Computed values

Formula  Symmetry  Case  Functional  Remark  Electron affinity [eV]
AsCd<sub>2</sub>Cl(11-20)  R3m, rhombohedral  film thickness 6.6 Å  PBE+D3(BJ)  -  3.81
2H-CuInO2  P63/mmc  (11-20) surface, 8.4 Å film  r2SCAN+D4  -  4.23
2H-Te<sub>2</sub>W  P6<sub>3</sub>/mmc, hexagonal  sheet, number of layers: 1  GGA-PBE  -  3.48
ordered GaP<sub>0.5</sub>As<sub>0.5</sub>(11-20)  P3m1, trigonal  film thickness 7.9 Å  GGA-PBE  -  3.79
AuC<sub>4</sub>IrRb<sub>4</sub>(11-20)  P-3m1, trigonal  film thickness 5.5 Å  GGA-PBE  -  0.83
gamma-O<sub>2</sub>Te(001)  P2<sub>1</sub>2<sub>1</sub>2<sub>1</sub>, orthorhombic  film thickness 17.6 Å  r2SCAN+D3(BJ)  -  3.90
Sb<sub>2</sub>SeTe<sub>2</sub>  R3m, rhombohedral  sheet, number of layers: 1  HSE06@PBE  doubtful  4.34
GeSi<sub>3</sub>Sn<sub>2</sub>(100)  Imm2, orthorhombic  hydrogen-terminated film, 6.2 Å thick  GGA-PBEsol  -  3.61